Our DFT code (LDA) gives an isolated Tl atom in bulk Cu subjected to +0.4 GPa at 205 °C (remark: positive pressure is hydrostatic tension) an exchange barrier of 0.315 eV, a solute's relaxation volume of 11.8 Å³, an attempt frequency of 2.20 THz and a log10 of the solute's D in cm²/s of -20.13.
VASP (PBE) predicts that an isolated Bi atom in bulk Ag subjected to −1.5 GPa at 320 °C (remark: positive pressure is hydrostatic tension) has an exchange barrier of 0.364 eV, an attempt frequency of 1.73 THz, an activation energy of the solute's diffusion of 1.31 eV and a log10 of the solute's D in cm²/s of -13.20.
VASP (PBE) gives an isolated Al atom in bulk Cu subjected to +1.5 GPa at 620 °C (remark: positive pressure is hydrostatic tension) an exchange barrier of 0.572 eV, a solute's relaxation volume of 3.19 Å³, an activation energy of the solute's diffusion of 1.76 eV and a log10 of the solute's D in cm²/s of -11.69.